DFT results

[RPBE on rescaled r2SCAN geometries] NiAl in Pm-3m, free-standing 3.04 nm thick (110) film, 15 atomic layers, with 8.6 F atoms/nm² adsorbed in an ordered layer on the top face, 300 K, current along [001] (remark: not checked against measurements): ballistic Landauer conductance per unit width at μ − EF = -0.2 eV = 31.8 G₀/nm, ballistic Landauer conductance per unit width at μ − EF = -0.1 eV = 33.1 G₀/nm, ballistic Landauer conductance per unit width at μ − EF = +0.1 eV = 32.6 G₀/nm, ballistic Landauer conductance per unit width at μ − EF = +0.2 eV = 32.6 G₀/nm
[LAK] Zr5Sb3As in P63/mcm, No. 193, r2SCAN-relaxed structure: average Fermi velocity = 3.85 ×10⁵ m/s